* rhombohedral NiAl₄ in R3̄m: GGA-PBEsol average DOS within approximately ±0.2 eV of the Fermi level 0.386 states/eV per atom
* orthorhombic CsPbClI₂ in Pmmm: revTPSS (remark: doubtful: it includes the strain energy of another functional's geometry) ΔHf -1.2 eV atom⁻¹
* trigonal Ag₂CuGe in P3m1, under 5 GPa pressure: vdW-DF2 (remark: doubtful: the k-mesh, or the interpolation on it, may be too coarse) average DOS within approximately ±0.2 eV of the Fermi level 0.326 states/eV per atom, average Fermi velocity 9.490 10⁵ m/s
* trigonal LaLuO₃ in P3m1, same cell size and shape as LaScO₃: SevenNet-l3i5+D3(BJ) (machine-learned potential) compression modulus 151 GPa
* CsO3Cl in R3m, on the lattice of RbO3Cl: GW (G₀W₀@PBE) calculated min. direct gap 8.278 eV
* orthorhombic TaNb₂CN₂ in Imm2, +2% (010) biaxial strain: r²SCAN average DOS within approximately ±0.2 eV of the Fermi level 0.268 states/eV per atom
* tetragonal CsInCl₄ in P4₂/nmc, under 4 GPa pressure: GGA-PBE calculated VBM–CBM gap 3.6 eV
* orthorhombic ordered PbS₀.₇₅Se₀.₂₅ in Imm2: LDA (remark: doubtful) conduction-band effective mass 0.14 mₑ